Calculated properties

Task: estimate the HSE06 result for a Ge vacancy next to an O interstitial defect in zinc-blende Si0.5Ge0.5 (ordered alloy, lowest-energy configuration for each charge state) (remark: not checked against measurements).
Answer: lowest principal elastic dipole moment at charge 0 (positive sign: defect expands the lattice) -17.0 eV, middle principal value of the elastic dipole tensor P_ij at q = 0 (positive = expands the crystal) -15.0 eV and highest principal component of the elastic dipole tensor, P_max (charge state 0, positive for expansion of the host) 3.4 eV